[a mean-field microkinetic model on r2SCAN+rVV10//rev-vdW-DF2 (worse than guessing on published processes)] thermally activated (plasma-free) ALD of TiN on TiN(100) exposing both N and Ti, half-cycles in the order TiBr4, NH3, doses: 10 Pa for 2 s then 100 Pa for 10 s, with 5 s purges (remark: this model missed its lab check; the model lacks some of a nitride's states, so a lack of growth may be false; no growth of TiN; that may be false, as this functional puts deposition too far uphill): net N growth per cycle (400 °C) = 0.00 atoms/nm², net Ti growth per cycle (400 °C) = 0.00 atoms/nm²
[ωB97M-V//ωB97X-D3(BJ)] the gas-phase dissociative ionization e⁻ + SiMe2Br → SiMe2 + Br⁺ + 2 e⁻ (remark: not checked against measurements): thermochemical threshold energy at 0 K = 14.64 eV
[HSE06 on r2SCAN geometries] a-In-Zn-O (cation ratio In:Zn = 1:2), Zn atom (bonded to 4 O; 3.92 Å from the defect) at interstitial H (charge -1; as H on metal; nearest metals Zn at 1.6 Å, Zn at 1.8 Å, Zn at 2.3 Å, Zn at 3.1 Å and In at 3.3 Å) (remark: such values missed their lab check; a learned potential made the glass; usually not the lowest form at this charge; includes a lasting rearrangement of the glass): quadrupole coupling C_Q of ⁶⁷Zn = -23.7 MHz
[r2SCAN ΔSCF] a-In-Zn-O (cation ratio In:Zn = 1:5), Zn atom (neighbours O at 1.90, 2.01, 2.02 and 2.11 Å; nearest metal Zn at 2.79 Å), undefected host, quenched structure no. 1 (remark: not checked against measurements; a learned potential made the glass): core-level Zn 2p binding-energy shift (relative to its element's mean in the defect-free film) = 0.25 eV